formula & space group & case & method & result \\
\hline
platinum silicide (PtSi) & P63/mmc, #194 & at the lattice parameters of PtGe & LAK & electronic DOS in a window of about ±0.2 eV centered on the Fermi energy 0.363 states/eV per atom; mean carrier speed at the Fermi energy 8.974 10⁵ m/s \\
rutile-type WO2 & - & external pressure of 4.5 GPa & SCAN & electronic DOS in a window of about ±0.2 eV centered on the Fermi energy 0.272 states/eV per atom \\
SrAu2Ga2 & P4/nmm & at 2 GPa & DFT-PBEsol & atomic volume 20 Å^3/atom \\
palladium silver selenide (Pd5AgSe) & P4/mmm, #123 & - & DFT-r2SCAN & atomic volume 16 Å^3/atom \\
Sr2CdGeN & P21/m, #11 & -2% isotropic strain within the (001) plane & r²SCAN+D3(BJ) & electronic DOS in a window of about ±0.2 eV centered on the Fermi energy 0.417 states/eV per atom; average in-plane normal stress (+ tensile, − compressive) -2.230 GPa \\
ZrNbAg6 intermetallic & Amm2, #38 & - & DFT-PBEsol & formation energy from the elements 0.2 eV/atom \\
Ru9Pt intermetallic & P-6m2, #187 & - & TPSS & calculated band-gap energy 0.0 eV \\
Ge2Sb2Se5 & P-3m1, #164 & -0.5% strain applied along the [1-100] axis & rev-vdW-DF2 & strain averaged over the two transverse directions 0.160 % \\